rhombohedral Ba₂MgAu (space group R3m, #160); HSE; N(E) within ~0.4 eV of EF 0.809 states/eV per atom